compound, symmetry, system, method, result
barium cadmium bismuth fluoride BaCdBiF, "P4/nmm, no. 129", +2% uniaxial strain along [001], DFT (r2SCAN), volume 27.2 Å³/atom
strontium zirconium cobalt arsenide SrZrCo₄As₄, "C2/m, no. 12", spins alternating (110) planes, DFT (PBE), net moment 0.00 μB/atom